Formula  Space group  Case  Functional  Maximum PF/τ at room temperature [×10¹⁰ W/(m K² s)]  Maximum PF/τ at 600 K [×10¹⁰ W/(m K² s)]  Maximum PF/τ at 900 K [×10¹⁰ W/(m K² s)]
ZnGaAlTeSe₃  #1  electron carriers  HSE06 + spin-orbit coupling  7.1  25  49